Calculated properties

Q: What does DFT (PBEsol) give for Pb3S2Se [Immm] (-1.5% uniaxial strain along [100])?
A: The ΔE vs. the undeformed cell is 1.170 meV atom⁻¹ and the uniaxial stress (+ tensile, − compressive) is -0.923 GPa.

Q: What does DFT (r2SCAN) give for an isolated sheet of ZrSnS2Se2 (under an in-plane biaxial strain of +1%)?
A: The ΔE vs. the undeformed cell is 2.071 meV atom⁻¹ and the average in-plane stress σ_2D (+ tensile, − compressive) is 0.795 N/m.

Q: What does MACE-MPA-0+D3(BJ) (machine-learned potential) give for an isolated sheet of WSSe (under an in-plane biaxial strain of -1%)?
A: The ΔE vs. the undeformed cell is 2.750 meV atom⁻¹ and the average in-plane stress σ_2D (+ tensile, − compressive) is -1.515 N/m.

Task: estimate the PET-OMAD-S (machine-learned potential) result for cubic nickel disilicide (NiSi2) [Fm-3m] ([001] axis strained uniaxially by -3%).
Answer: ΔE vs. the undeformed cell 4.702 meV atom⁻¹ and uniaxial stress (+ tensile, − compressive) -3.832 GPa

Task: estimate the Tersoff (force field) result for orthorhombic ordered Ge0.25Si0.75 [Fmm2] ((100) plane strained biaxially by -2%).
Answer: ΔE vs. the undeformed cell 9.410 meV atom⁻¹ and mean biaxial stress (tension positive) -3.524 GPa

Q: What does GFN1-xTB (tight binding) give for orthorhombic ordered Si0.5Ge0.25Sn0.25 [Pmm2] (shear strain of +4.5% between the [100] and [001] directions)?
A: The ΔE vs. the undeformed cell is 4.946 meV atom⁻¹ and the shearing stress is 1.443 GPa.

Q: What does GFN1-xTB (tight binding) give for In5PAs4 [Cm] (-3% biaxial strain in the (001) plane)?
A: The ΔE vs. the undeformed cell is 9.840 meV atom⁻¹ and the mean biaxial stress (tension positive) is -1.895 GPa.

Q: What does PBE+D3(BJ) give for stannite Cu2ZnGeTe4 (+2% biaxial strain in (100), no Poisson relaxation)?
A: The ΔE vs. the undeformed cell is 7.527 meV atom⁻¹ and the mean biaxial stress (tension positive) is 2.108 GPa.

Task: estimate the PBE+D3(BJ) result for tetragonal ordered AlAs0.5Sb0.5 [P-4m2] ([110] axis strained uniaxially by -1%).
Answer: ΔE vs. the undeformed cell 0.504 meV atom⁻¹ and uniaxial stress (+ tensile, − compressive) -0.604 GPa

Task: estimate the PET-OMAD-S (machine-learned potential) result for rhombohedral ordered Ge1.5Si1.5N4 [R-3m] ([0001] axis strained uniaxially by -2.4%).
Answer: ΔE vs. the undeformed cell 10.16 meV atom⁻¹ and uniaxial stress (+ tensile, − compressive) -15.16 GPa

Q: What does PET-OMat-S (machine-learned potential) give for monoclinic MgZn2O3 [Cm] (+2% biaxial strain in (001), no Poisson relaxation)?
A: The ΔE vs. the undeformed cell is 8.575 meV atom⁻¹ and the mean biaxial stress (tension positive) is 5.354 GPa.

Task: estimate the DFT (r2SCAN) result for cubic Ba4Bi3 [I-43d] ((111) plane strained biaxially by +1.5%).
Answer: ΔE vs. the undeformed cell 2.120 meV atom⁻¹ and mean biaxial stress (tension positive) 0.570 GPa

Q: What does MACE-MPA-0 (machine-learned potential) give for tetragonal ScSi2TaO8 [I-4m2] ((110) plane strained biaxially by -0.75%)?
A: The ΔE vs. the undeformed cell is 1.282 meV atom⁻¹ and the mean biaxial stress (tension positive) is -2.561 GPa.

Q: What does DFT (PBE) give for cubic AsTe [Fm-3m] ((111) plane strained biaxially by +1%)?
A: The ΔE vs. the undeformed cell is 0.606 meV atom⁻¹ and the mean biaxial stress (tension positive) is 0.557 GPa.

Task: estimate the DFT (PBE) result for tetragonal ordered Hf0.25Zr0.75O2 [P-4m2] (+2.4% strain along [110], no Poisson relaxation).
Answer: ΔE vs. the undeformed cell 8.394 meV atom⁻¹ and uniaxial stress (+ tensile, − compressive) 9.901 GPa

Q: What does GFN1-xTB (tight binding) give for tetragonal platinum(II) sulfide (+3% biaxial strain in (100), no Poisson relaxation)?
A: The ΔE vs. the undeformed cell is 32.24 meV atom⁻¹ and the mean biaxial stress (tension positive) is 8.563 GPa.